Simulation summary

Hg2SiO4 in Fddd by r2SCAN+D4 → minimum optical phonon frequency at q = 0 53 1/cm, highest zone-centre vibrational frequency including the LO shift 977 1/cm, cross-plane static permittivity εs 9.01
AgCaAsO₄ in Cmcm by r2SCAN → minimum optical phonon frequency at q = 0 37 1/cm, highest Γ-point phonon frequency without LO–TO splitting 855 1/cm
Al31Ge16SbS16 in P2 by r2SCANh → minimum optical phonon frequency at q = 0 54 1/cm, highest Γ-point phonon frequency without LO–TO splitting 425 1/cm
ZnMg₂O₃ in P3̄m1 by r2SCAN → minimum optical phonon frequency at q = 0 142 1/cm, highest Γ-point phonon frequency without LO–TO splitting 635 1/cm